the gas-phase reaction Si(CH3)2(N(CH3)2)(OCH3) + CH3OH → Si(CH3)(N(CH3)2)(OCH3)2 + CH4 was studied in ωB97X-D3(BJ), where its reaction entropy at 298 K and 1 bar equals -27.0 J/(mol K) and its zero-point contribution to the reaction enthalpy equals -1.2 kJ/mol.

Within r2SCAN, substitutional W_Al at the coincidence boundary between NiAl (110) and bcc Ta (110) (interfacial solute density of one atom per 0.70 nm², 2:3 surface cells in coincidence at 0°, tantalum layer strained by 0.1% and 0.1%) (remark: not checked against measurements; an idealized interface, with no sites tried inside the Ta) is found to have a segregation energy from a substitutional site in bulk NiAl (negative if bound) (most stable site) of -0.50 eV.

Within ωB97M-V/SMD//B3LYP-D4, the second transition state in the aqueous cleavage of the Si-N bond of SiF2-NH in the ring SiF2NH(SiH2NH)3 (a cluster model of silicon nitride) by water (helped by H3PO4) (3 further explicit waters, etchant at 1 mol/L, associative path; at this point: H transfer) is found to have a Si-N Wiberg bond order (bond to the leaving group) of 0.63, an intrinsic atomic orbital charge on the central Si of 1.88 e and an intrinsic atomic orbital charge on the leaving N of -1.11 e.

Within RPBE, S substituting for Ir at the coincidence interface of IrAl(110) with O-terminated α-quartz SiO2(0001) (one solute atom per 1.27 nm², matched at 10:6 surface cells, rotated by 0°, SiO2 strained by 1.4% and -0.6%) (remark: not checked against measurements; an idealized interface, with no sites tried inside the SiO2; the partner has distorted; the solute relaxes over 1 Å off that site) is found to have a segregation energy from a substitutional site in bulk IrAl (negative if bound) (most stable site) of -4.01 eV.

Within r2SCAN ΔSCF on r2SCAN+rVV10 geometries, a Cl atom (in Cl5Si2; bonded to Si; one of 5 alike) of reacted Si2Cl6 (split into Cl5Si2 (on As) and Cl (on Ga)) on bare GaAs(110) (coverage 0.74 per nm²) (remark: its lab check passed, but had no case like this; other products may be lower) is found to have a core-level Cl 2p3/2 binding energy (from the vacuum level of the adsorbate-free surface, calibrated to one measured line) of 205.19 eV.

Interstitial Mn in Hf (space group P63/mmc) was studied in optB86b-vdW on r2SCAN geometries (remark: not checked against measurements), where its solution energy (against bulk Mn) equals 1.78 eV.

AlClI2 adsorbed on Al-terminated Ni2Al3(10-11) was studied in optB88-vdW//rev-vdW-DF2 (remark: the same calculation in rev-vdW-DF2 missed its lab check), where its adsorption energy (negative if bound) equals -2.94 eV and its formation energy (against Al(s), HCl(g), HI(g) and H2(g)) equals -5.99 eV.

Within r2SCAN, an O atom (bonded to 2 Ga and 2 Zn; to 2 Ga and 1 Zn without the defect; 2.77 Å from the defect) at an O vacancy holding one H (charge -1; as H on metal; the missing O was bonded to 2 Ga and 1 Zn; nearest metals Ga at 1.2 Å, Ga at 1.7 Å, Zn at 2.7 Å, Ga at 3.5 Å and Zn at 3.6 Å) in gallium zinc oxide (amorphous, 1 Ga per 1 Zn) (remark: such values missed their lab check; a learned potential made the glass; metals trap two of the electrons) is found to have a quadrupole coupling C_Q of ¹⁷O of 3.65 MHz and a field-gradient asymmetry η of 0.83.

Within r2SCAN+rVV10, rearranged clean β-Si3N4(0001) + 12.0 H(ads) per nm² (in-plane supercell area: 1.50 nm2) (remark: a rebuilt layer, which a real surface needn't reach) is found to have a shift of the vacuum level from the unmodified surface (against the potential deep in the slab) of -1.41 eV.

the reaction SiH3Cl* → SiH3* + Cl* on Ru/Si-terminated CsCl-type RuSi(110) precovered with 12.3 F per nm² (0.97 nm² cell) was studied in harmonic transition-state theory on RPBE//rev-vdW-DF2 (remark: the surface itself rearranges; the layer rearranges into a lower form than its reference; an adsorbed state may be short-lived; it may split as it lands; the layer has a lower arrangement that the search missed; the barrier may be far too high, as the path may not begin at the reactant's lowest pose; counts from the reactant's rearranged layer; the top may be too high, as its layer is in a higher form than the reactant's; may include a further rebuilding of the surface; only an estimate, as no saddle converged; the reactant is unbound in this method, so this means little), where its log10 of the forward rate constant in s⁻¹ (200 °C) equals -12.4, its log10 of the forward rate constant in s⁻¹ (300 °C) equals -8.3 and its log10 of the forward rate constant in s⁻¹ (400 °C) equals -5.4.

CH on Se's site in free-standing monolayer 1T-ZrSe2 was studied in rev-vdW-DF2 (remark: depends on the cell's size; not checked against measurements), where its formation energy when neutral (from graphite, H2 gas and solid Se) equals 2.64 eV.

Within r2SCAN, a Ga atom (bonded to 4 O; 3.13 Å from the defect) at interstitial H (charge -1; as H on metal; nearest metals Ga at 1.7 Å, Zn at 1.9 Å, Zn at 2.6 Å, Ga at 3.1 Å and Ga at 3.3 Å) in amorphous InGaZnO_x (In/Ga/Zn molar ratio 1/4/1) (remark: such values missed their lab check; a learned potential made the glass; usually not the lowest form at this charge) is found to have a quadrupole coupling C_Q of ⁷¹Ga of -15.0 MHz and a field-gradient asymmetry η of 0.83.

A Mg–As defect pair (Mg(Si)–As(Si)) in 4H-carborundum (space group P6_3mc) (4H polytype, charge 0, spin 1/2, on the quasi-cubic site of Si and the quasi-cubic site of Si, about C1 symmetry, nucleus: C with 3 Si at 1.85 to 1.87 Å and 1 Mg at 2.17 Å, with the most spin) was studied in HSE06, where its principal ¹³C hyperfine value (smallest in size) equals -4.96 MHz, its principal ¹³C hyperfine value (middle in size) equals -5.04 MHz, its principal ¹³C hyperfine value (largest in size) equals 154 MHz and its core-polarization part of the isotropic ¹³C hyperfine coupling equals -60.9 MHz.

Within r2SCAN, Fe on the Hf site (Fe(Hf)) in hafnium zirconate (HfZrO4) (space group Pc) (net spin moment: 4 μB for charge +2, 5 μB for charge +1, metastable defect configuration for charge +1) (remark: the same atoms are lower as another defect; a lower electronic state was found; the host also self-traps holes; such barriers missed their lab check, and real ones can be far lower) is found to have a classical capture barrier from the configuration-coordinate curves (hole capture at charge +1) of 0.07 eV.

Within r2SCAN with half a core hole, an O atom (neighbours Ga at 1.81 Å (which has 4 O), Ga at 1.87 Å (4 O), Zn at 1.92 Å (4 O); 2.65 Å from the defect) at an O vacancy (charge 0; the missing O was bonded to 1 In, 2 Ga and 1 Zn; nearest metals In at 1.6 Å, Ga at 1.7 Å, Ga at 2.3 Å, Zn at 2.8 Å and Ga at 3.4 Å) in amorphous InGaZnO_x (In/Ga/Zn molar ratio 2/3/1) (remark: such values missed their lab check; a learned potential made the glass) is found to have a shift of the onset of the O K-edge absorption (relative to the same atom without the defect) of -0.70 eV and a shift of the centroid of the O K-edge absorption (relative to the same atom without the defect) of 0.01 eV.

Within r2SCAN ΔSCF on r2SCAN+rVV10 geometries, a surface Ga atom (bonded to 3 O, and to N of the adsorbate; 0.1 Å below the adsorbate-free surface's top heavy atom) beside intact adsorbed aniline on bare β-Ga2O3(010) (coverage 0.73 per nm²) (remark: its lab check passed, but had no case like this; the surface is metastable, as it has a lower form) is found to have a core-level Ga 2p3/2 binding-energy shift (relative to the substrate's own line) of -0.13 eV, an initial-state part of the Ga 2p3/2 shift (relative to the substrate's own line) of -0.08 eV and a final-state (screening) part of the Ga 2p3/2 shift (relative to the substrate's own line) of -0.05 eV.